Simulation summary

We ran r2SCAN+U on CsCuVF6 in C2/c and found that its maximum on-site magnetic moment is 1.48 μB and its μ_0M_s is 0.00 T.

When Ta4ZnB4 in Immm is calculated with DFT-PBE, the density is 13.17 g cm⁻³, the E_hull (compound itself excluded from the hull) is 125 meV/atom, the E_coh per atom is 7.12 eV per atom and the N(EF) is 0.50 per eV per atom.

When RbEuHf2O6 in P-31m is calculated with DFT-r2SCAN (remark: the magnetic order is undecided), the maximum on-site magnetic moment is 5.95 μB, the μ_0M_s is 0.36 T and the ferromagnetic stabilization energy relative to the lowest competing magnetic order is 0.0 meV per magnetic atom.

When Eu3Y4Rh4Te5 in R-3m is calculated with DFT-PBE, the magnetic moment per atom is 0.44 μB per atom.

We ran r2SCAN+U on CoF4 in P2_1/c and found that its density is 3.65 g cm⁻³ and its E_hull (compound itself excluded from the hull) is 15 meV/atom.

When CuVF5 in C2/c is calculated with r2SCAN+U, the maximum on-site magnetic moment is 1.43 μB, the μ_0M_s is 0.00 T and the ferromagnetic stabilization energy relative to the lowest competing magnetic order is -74 meV per magnetic atom.

We ran r2SCAN+U+rVV10 on K3Fe2Cl7F2 in Cm and found that its magnetic moment per atom is 0.00 μB per atom.

We ran r2SCAN+rVV10 on PbBiAuO2 in Cmcm and found that its magnetic moment per atom is 0.00 μB per atom.

When TlLuF6 in P-6 is calculated with DFT-r2SCAN, the magnetic moment per atom is 0.00 μB per atom.

When CdTe in P4/nbm is calculated with DFT-PBE, the formation energy per atom is -0.31 eV per atom. Measurements on CdTe (F-43m) find a formation enthalpy of -92 kJ/mol, or -0.477 eV/atom (298 K).

When Li2ZnCr2O8 in P-4 is calculated with DFT-PBE, the density is 2.72 g cm⁻³, the E_hull (compound itself excluded from the hull) is 32 meV/atom and the E_coh per atom is 4.74 eV per atom.

When DyPd2Sb in P6_3/mmc is calculated with DFT-PBE, the density is 10.06 g cm⁻³ and the N(EF) is 0.66 per eV per atom.

We ran DFT-PBE on Mn5O5(OH)3Br2 in Pm and found that its computed E_gap is 1.22 eV.

When LiTlF2 in C2/c is calculated with DFT-PBE, the density is 6.32 g cm⁻³, the E_hull (compound itself excluded from the hull) is 38 meV/atom and the E_coh per atom is 3.79 eV per atom.

When BaSi2O5 in Pnma is calculated with DFT-HSE06, the magnetic moment per atom is 0.00 μB per atom.

When TaPt in P4/mmm is calculated with DFT-PBE, the formation energy per atom is -0.64 eV per atom.

When GaAlO3 in R3c is calculated with DFT-PBE, the shear modulus G is 114 GPa and the E-modulus is 291 GPa.

When zinc-blende CoN is calculated with DFT-r2SCAN, the density is 6.31 g cm⁻³, the E_coh per atom is 4.65 eV per atom and the N(EF) is 0.471 per eV per atom.

When MnV2O5 in Cmcm (double counting: following, kelvin: 600) is calculated with PBEsol+DMFT at 600 K, paramagnetic, the PM-phase electronic gap within DMFT is 0.7 eV, the largest screened local moment along one axis from paramagnetic DMFT is 4.8 μB and the largest DMFT instantaneous on-site magnetic moment (z component) is 4.78 μB.

When PmMg9Zn6Bi11 in P1 is calculated with DFT-r2SCAN, the mean atomic volume is 29.8 Å^3/atom.

We ran DFT-r2SCAN on SrZn2Ge2 in P-3m1 and found that its compression modulus is 53 GPa.

When Ni5SnSi4 in Cmc2_1 is calculated with DFT-r2SCAN, the formation energy per atom is -0.35 eV per atom.

When KNbF6 in Fm-3m is calculated with DFT-PBE, the formation energy per atom is -3.19 eV per atom.

When CsFeS2 in I-42d is calculated with DFT-r2SCAN, the formation energy per atom is -1.01 eV per atom.